| Formula | Case | Method | Remark | Stable charge state across the Si0.75Ge0.25 band gap [e] |
|---|---|---|---|---|
| O vacancy with 2 H atoms added near the interface of a HfO2/SiO2 gate stack on Si0.75Ge0.25(001) strained to Si | a-SiO2 region, distance d = 0.9 Å from interface 1, SiO2 on the top Si0.75Ge0.25(001) face | DFT (r2SCAN) | one site in one model; shallow levels aren't counted | 0.00 |
| O dangling bond (backed by one Si) with Cl in place of the O near the interface of SiO2 on Si0.75Ge0.25(001) strained to Si | d_int = 5.4 Å (in a-SiO2, from interface #1) | hybrid DFT (HSE06) | one site in one model; shallow levels aren't counted | 0.00 |
| Sn on Si's site near the interface of pseudomorphic Si0.75Ge0.25 on Si(001) | 2.0 Å into the Si from interface 1, at a site bonded to 4 Si | DFT (r2SCAN) | one site in one model; shallow levels aren't counted | 0.00 |